First-principles data

Rb₃WF₇ (space group P4/mbm) | r2SCAN+U | heat of formation: -2.94 eV per atom
ScCuZn (space group P6̄m2) | r²SCAN | heat of formation: -0.30 eV per atom
LiNb₆Cl₁₉ (space group Pmma) | r2SCAN+rVV10 | heat of formation: -1.70 eV per atom
Ac₆UO₁₂ (space group R3̄) | r²SCAN | heat of formation: -3.67 eV per atom
Cs₆Po₂O (space group P3̄m1) | r2SCAN+rVV10 | heat of formation: -1.21 eV per atom
Pt₃Cu₃Zn₂ (space group Pmmm) | r²SCAN | heat of formation: -0.37 eV per atom
YCo₆Ge₆ (space group Immm) | r²SCAN | heat of formation: -0.20 eV per atom
PbCu₂MnCl₈ (space group P1̄) | r2SCAN+U+rVV10 | heat of formation: -1.02 eV per atom